Simulation summary

Within RPBE, YPtBi in #216 (+2% [111] uniaxial strain) is found to have a lowest optical phonon at the zone centre (negative if imaginary) of 96.92 cm⁻¹.
ordered Hf0.5Ti0.5NbSi4 in #38 was studied in MACE-MPA-0 (machine-learned potential), where its lowest optical phonon at the zone centre (negative if imaginary) equals 104.0 cm⁻¹.
ZrSiTe in P4/nmm (+1% biaxial strain in the (100) plane) was studied in PET-OMat-S+D3(BJ) (machine-learned potential), where its lowest optical phonon at the zone centre (negative if imaginary) equals 97.10 cm⁻¹.
SiO2 in #227 was studied in GGA-PBEsol, where its lowest optical phonon at the zone centre (negative if imaginary) equals -87.04 cm⁻¹.
Within GFN1-xTB (tight binding), hexagonal-diamond Ge in #194 (+1.6% [11-20] uniaxial strain) is found to have a lowest optical phonon at the zone centre (negative if imaginary) of 48.75 cm⁻¹.
Within PW91, cubic CsO4Cl in #216 (biaxially strained by +1.6% in the (001) plane) is found to have a lowest optical phonon at the zone centre (negative if imaginary) of 18.78 cm⁻¹.
Within GGA-PBE, ZrSiC2 in #186 is found to have a lowest optical phonon at the zone centre (negative if imaginary) of 46.44 cm⁻¹.
rocksalt LiCl (biaxially strained by -1% in the (001) plane) was studied in PET-MAD-S 1.6 (machine-learned potential), where its lowest optical phonon at the zone centre (negative if imaginary) equals 168.8 cm⁻¹.
Within PET-OMat-S+D3(BJ) (machine-learned potential), CdCl2 in #166 (biaxially strained by +0.75% in the (0001) plane) is found to have a lowest optical phonon at the zone centre (negative if imaginary) of 125.2 cm⁻¹.
Within PET-OMAD-S+D3(BJ) (machine-learned potential), an isolated sheet of Sb3GaSe4Te2 (biaxial in-plane strain ε = +3%) is found to have a lowest optical phonon at the zone centre (negative if imaginary) of 21.98 cm⁻¹.
Li2PbNAs in #123 was studied in MACE-MPA-0 (machine-learned potential), where its lowest optical phonon at the zone centre (negative if imaginary) equals -58.07 cm⁻¹.
Within MACE-MPA-0 (machine-learned potential), HfTaNb5N7 in #8 is found to have a lowest optical phonon at the zone centre (negative if imaginary) of 62.07 cm⁻¹.
Within PBE+D3(BJ), ScNbP2Cl2 in #6 is found to have a lowest optical phonon at the zone centre (negative if imaginary) of 150.6 cm⁻¹.
Within PBE+D3(BJ), HfZr3Se8 in P-3m1 is found to have a lowest optical phonon at the zone centre (negative if imaginary) of 60.36 cm⁻¹.
TiS2 in #205 was studied in GGA-PBEsol, where its lowest optical phonon at the zone centre (negative if imaginary) equals -123.0 cm⁻¹.
MgTaNbO6 in #102 was studied in MACE-MPA-0+D3(BJ) (machine-learned potential), where its lowest optical phonon at the zone centre (negative if imaginary) equals -44.93 cm⁻¹.
Within SevenNet-0 (machine-learned potential), ordered Hf0.25Zr0.25Ti0.5Si in #6 is found to have a lowest optical phonon at the zone centre (negative if imaginary) of 111.8 cm⁻¹.
TiMoN2 in P-6m2 was studied in PET-OMat-S (machine-learned potential), where its lowest optical phonon at the zone centre (negative if imaginary) equals 205.8 cm⁻¹.
Within GGA-PBEsol, Ti4NbN5 in #166 is found to have a lowest optical phonon at the zone centre (negative if imaginary) of 132.5 cm⁻¹.
Within PBE+D3(BJ), BaO in #129 (lattice parameters set to PbO values) is found to have a lowest optical phonon at the zone centre (negative if imaginary) of 116.9 cm⁻¹.
FePt2 in #139 (lattice parameters set to FeNi2 values) was studied in CHGNet 0.3.0 (machine-learned potential), where its lowest optical phonon at the zone centre (negative if imaginary) equals 151.8 cm⁻¹.
Within PET-MAD-S 1.6+D3(BJ) (machine-learned potential), zinc-blende CdTe in F-43m (+2% biaxial strain in the (111) plane) is found to have a lowest optical phonon at the zone centre (negative if imaginary) of 133.4 cm⁻¹.
SbAlP2 in #8 was studied in GGA-PBEsol, where its lowest optical phonon at the zone centre (negative if imaginary) equals 39.96 cm⁻¹.
hcp Cd (+2% biaxial (0001) strain at constant perpendicular cell length) was studied in AM05, where its lowest optical phonon at the zone centre (negative if imaginary) equals 45.70 cm⁻¹.